Crystal; Symmetry; System; Theory; Remark; Result
Rh2CoAl (11-20); P3m1, no. 156; 4.0 Å film; r²SCAN; -; "density of states within about 0.2 eV of the Fermi level 0.853 states/eV per atom; spin polarisation near the Fermi level -22.11 %; largest spin moment on one atom 2.054 μB"
Mg2Ag2In; -; (100)-oriented film, about 8 Å thick (on the ordered crystal's own axes), with Cu for the outermost Ag; HSE06; -; computed band gap 0.00 eV
Sc2BiO2; I4/mmm, no. 139; -; MACE-MPA-0 (machine-learned potential); without LO-TO splitting; highest zone-center phonon 571 cm⁻¹
GaAl2B2N5; Imm2; (010) surface, 7.1 Å film; MACE-MPA-0 (machine-learned potential); -; surface energy 2.44 J/m²
LaSi; Cmcm; -; HSE06; -; "density of states within about 0.4 eV of the Fermi level 0.560 states/eV per atom; shear modulus (Hill average) 50.12 GPa; Young's modulus (Hill average) 121.4 GPa; Poisson's ratio (Hill average) 0.211; longitudinal speed of sound in a polycrystal 5.019 km/s; transverse speed of sound in a polycrystal 3.038 km/s"
Zr4S7Se; P3m1, no. 156; tantalum at the zirconium position (Ta_Zr) (site 2 of 4), 1 in 12; rev-vdW-DF2; doubtful; "net spin moment of the cell 0.255 μB; largest spin moment on one atom 0.066 μB"
AgCu9; Cmmm; (100) surface, 7.3 Å film; r²SCAN; -; work function 4.49 eV
Ti2TaMoS8; Imm2, no. 44; neutral vacancy on the sulfur sublattice (V_S) (site 1 of 4), 24-atom cell; r²SCAN+D3(BJ)-ATM; -; density of states within about 0.4 eV of the Fermi level 0.445 states/eV per atom
Mo5CuAl2; P-4m2, no. 115; neutral vacancy on the aluminum sublattice (V_Al), 32-atom cell; HISS; -; density of states within about 0.4 eV of the Fermi level 0.416 states/eV per atom
InSbS3; C2/m, no. 12; isolated sheet, 2 layers; HISS; -; "computed smallest direct gap 2.348 eV; hole mass (harmonic mean over directions) 0.714 m_e"
Ca5As4P4; C2/m, no. 12; neutral vacancy on the arsenic sublattice (V_As), 26-atom cell; r²SCAN; -; largest shift of a host atom 0.252 Å
Rb2SrCr2O8; R-3m, no. 166; -; PBEsol; -; "shear modulus (Hill average) 14.96 GPa; Young's modulus (Hill average) 39.90 GPa; elastic constant C11 54.98 GPa; elastic constant C12 35.22 GPa; elastic constant C13 25.88 GPa; elastic constant C33 76.10 GPa"
Ga5P4Sb (100); I-4, no. 82; 17.6 Å film; HSE12s+SOC; -; computed band gap 1.67 eV
Ir3Rh (100); I4/mmm, no. 139; 3.8 Å film; HSE06; doubtful: it includes the strain energy of another functional's geometry; surface energy 3.13 J/m²
Bi2O2BrI; P4mm; sheet, 1 layer; r²SCAN; -; electron effective mass 0.23 electron masses
WMoS3Te; Pm; sheet, 1 layer; HSE06+D3; -; "mean distance to the nearest neighbour 2.436 Å; height between the outermost atoms 3.480 Å; lattice constant a 3.224 Å; lattice constant b 5.555 Å"
TiNbWAl (110); P4mm, no. 99; 6.9 Å film; HSE06; -; density of states within about 0.2 eV of the Fermi level 0.525 states/eV per atom
Sc5Co4Ga (101); P4/mmm, no. 123; 9.2 Å film; r²SCAN; -; magnetic moment 0.18 μB per atom
SrZn2InGa; I4mm, no. 107; neutral vacancy on the zinc sublattice (V_Zn), 25-atom cell, from the pure elements; r²SCAN+SOC; doubtful: it includes the strain energy of another functional's geometry; formation energy 0.95 eV
PtIn5 (100); P2_1/m, no. 11; 4.2 Å film; HSE06; -; computed band gap 0.00 eV
Sc4Ir2PdZn; R-3m, no. 166; gallium at the zinc position (Ga_Zn), 1 in 4; r²SCAN+SOC; -; substitution energy -0.22 eV
LaCuIrGe2 (100); I-4m2, no. 119; 8.3 Å film; r²SCAN; -; surface energy 1.15 J/m²
WTa4Nb2; Cm, no. 8; -; r²SCAN; -; "mean distance from Nb to its 8 nearest neighbours 2.839 Å; mean distance from Ta to its 8 nearest neighbours 2.854 Å"
In6GaPAs6; Imm2; neutral Ga-on-As antisite (site 4 of 6), 28-atom cell, from the pure elements; r²SCAN+SOC; doubtful: it includes the strain energy of another functional's geometry; formation energy 2.05 eV